First-principles data

Crystal & Case & Functional & Remark & Result \\
\hline
clean Ru(0001) & reaction RuO4 → RuO3* + O* at a full inhibitor layer of methanethiol (bound by MeSH → CH3S* + ½ H2; 6.3 per nm²), lateral cell area: 1.57 nm² & optB88-vdW//r²SCAN+rVV10 & not checked against measurements; other bonds change too; the inhibitors move aside, over an unknown barrier & reaction energy to the adsorbed products, relative to the separated reactants -2.65 eV \\
clean Mo(110) & reaction [C5H7O2]* + Ru(tmm)(CO)3 → [C5H7O2]Ru(tmm)(CO)2* + CO (Ru(tmm)(CO)3 = tricarbonyl(trimethylenemethane)ruthenium) at a full inhibitor layer of acetylacetone (enol) (bound by Hacac → C5H7O2* + ½ H2; 3.3 per nm²), lateral cell area: 1.54 nm² & r²SCAN+rVV10 & not checked against measurements & reaction energy to the adsorbed products, relative to the separated reactants 2.21 eV; overall reaction energy, separated reactants to separated products 2.24 eV \\
non-crystalline HfSiO4 & reaction Hf-O + HCl → Hf-Cl + H-O of one molecule with one Hf-O bond, a single 1.95 Å bond, picked for its low product energy, between the attacked Hf (bound to 6 O) and the leaving O (bound to 2 Hf, bond angle 107°) & PBE0-D3(BJ) on r²SCAN+rVV10 geometries & the same calculation in r2SCAN+rVV10 missed its lab check on reaction energies; a learned potential made the glass; other bonds change too; the search is unsure in glasses with a metal; the molecule splits at another bond first; the attacked bond doesn't fully break & overall reaction energy from the free gas molecule and guest-free glass to the product (negative if downhill) -1.44 eV \\
bond scission of adsorbed RhCl(CO) that gives Rh(CO)* and Cl* on rhodium (111) & - & rev-vdW-DF2 & this method puts whole depositions too far uphill & ΔEr (each adsorbed species calculated separately) 0.31 eV \\
hydrogen loss from adsorbed SiH3 (SiH3* → SiH2* + H*) on the Ni/Si-terminated NiSi(010) slab with bulk axes b < a < c & - & r²SCAN+rVV10//rev-vdW-DF2 & not checked against measurements; a pose with a barely broken bond is lower & ΔEr (each adsorbed species calculated separately) -0.95 eV \\
non-crystalline ZrSiO4 & reaction Zr-O + H2O → Zr-OH + H-O of one molecule with one Zr-O bond, for one 2.09 Å Zr–O bond chosen for its low-energy transition state, attacked Zr coordinated by 5 O, leaving O by 3 Zr, Zr–O–Zr angles 98° and 149° to that bond & r²SCAN+rVV10 & this method missed its lab check on reaction energies; a learned potential made the glass; other bonds change too; the search is unsure in glasses with a metal; the attacked bond doesn't fully break & overall reaction energy from the free gas molecule and guest-free glass to the product (negative if downhill) -1.35 eV \\
OH-terminated amorphous SiO2 (4.1 OH nm⁻²) & reaction [C2H3O2]* + Mo(NtBu)2(NMe2)2 → NMe2* + [C2H3O2]Mo(NtBu)2(NMe2) (Mo(NtBu)2(NMe2)2 = bis(tert-butylimido)bis(dimethylamido)molybdenum) at a full inhibitor layer of acetic acid (bound by AcOH + OH* → C2H3O2* + H2O; 3.4 per nm²), less one molecule per cell,, lateral cell area: 1.45 nm² & HSE06-D3(BJ)//r²SCAN+rVV10 & not checked against measurements; one patch of a glass that a learned potential made; the slab has a lower form & reaction energy to the adsorbed products, relative to the separated reactants -1.03 eV \\
reaction RuCl4* → RuCl3* + Cl* on Ru/Si-terminated CsCl-type RuSi(110) & - & RPBE//rev-vdW-DF2 & this method puts whole depositions too far uphill & ΔEr (each adsorbed species calculated separately) -0.29 eV \\
surface reaction Al(CH3CH(CH2)CH3)3Br(ads) → Al(CH3CH(CH2)CH3)3(ads) + Br(ads) on Al3Sc(111) with mixed Al/Sc termination & - & RPBE//rev-vdW-DF2 & this method puts whole depositions too far uphill & ΔEr (each adsorbed species calculated separately) -0.37 eV \\
the reaction CH2OH* → CH2* + OH* on N/Ti-terminated TiN(100) & - & r²SCAN+rVV10//rev-vdW-DF2 & not checked against measurements & ΔEr (each adsorbed species calculated separately) -0.27 eV \\
the reaction Ir(CH3C(O)CC(CH3)O)(acac)* → Ir(acac)* + CH3C(O)CC(CH3)O* on Ir(111) & acac: acetylacetonate & optB88-vdW//rev-vdW-DF2 & this method puts whole depositions too far uphill & ΔEr (each adsorbed species calculated separately) 0.21 eV \\
H/Si0.5Ge0.5(100)-(2×1) (two H per dimer, one on each atom) & reaction Ge2H6 → GeH2(GeH3)* + H* (opening one of the surface's Si-Ge bonds), lateral cell area: 1.22 nm² & rev-vdW-DF2//r²SCAN+rVV10 & not checked against measurements; one random arrangement of the alloy & reaction energy to the adsorbed products, relative to the separated reactants -0.50 eV \\
the reaction SiHBr* → SiH* + Br* on Si-terminated Mo3Si(110) & - & rev-vdW-DF2 & not checked against measurements & ΔEr (each adsorbed species calculated separately) -0.09 eV \\
the reaction SiBr2* → SiBr* + Br* on Si-terminated C54-TiSi2(111) & - & r²SCAN+rVV10//rev-vdW-DF2 & not checked against measurements & ΔEr (each adsorbed species calculated separately) 0.03 eV \\
aminated m-HfO2(001) with 3.8 bridging NH2 and 3.8 bridging OH per nm² & etch step *Hf + *NH2 + HI(g) → *Hf-I + NH3(g) (HI turning NH2 into NH3), lateral cell area of 1.06 nm² & HSE06-D3(BJ)//r²SCAN+rVV10 & not checked against measurements; the surface is metastable, as it has a lower form & overall reaction energy, separated reactants to separated products -0.43 eV; energy of reaction at the most favorable site found, from isolated reactants to desorbed products -0.59 eV; final-state energy before desorption, relative to the separated reactants -1.61 eV \\
bare Cu(111) & reaction acetone → C3H5O* + H* (by C-H scission), 0.88 nm² cell & RPBE//r²SCAN+rVV10 & not checked against measurements & energy of the adsorbed products relative to the separated reactants, with surface annealing 1.18 eV \\